1. low-density amorphous InGaZnO₄ (5.24 g/cm³), O atom (of a hydroxyl; neighbours Zn at 1.95 Å (which has 4 O), In at 2.19 Å (6 O); H at 0.963 Å; 0.96 Å from the defect) at interstitial H (charge -1; as a hydroxyl; nearest metals Zn at 2.5 Å, Ga at 2.7 Å, In at 2.9 Å, Ga at 3.3 Å and Ga at 3.6 Å): LAK on r2SCAN geometries (remark: such values missed their lab check; a learned potential made the glass; metals trap two of the electrons, and in HSE06 such forms are almost never as stable as charge +1; includes a lasting rearrangement of the glass) quadrupole coupling C_Q of ¹⁷O -7.51 MHz, field-gradient asymmetry η 0.74